When a free-standing (-111) film of 6 cation layers cut from monoclinic (P21/c) ZrO2 (bare, doped with 1 La for Zr and 1 F for O per 44 Å² cell, dopants in the outermost cation layer) is calculated with LDA on r2SCAN+rVV10 geometries (remark: not checked against measurements), the La incorporation energy from hexagonal La$_{2}$O$_{3}$ and HF with monoclinic ZrO$_{2}$ and H$_{2}$O formed is -2.443 eV per La and the change in E$_{vac}$(dopant side) − E$_{vac}$(far side) due to doping is -0.74 eV.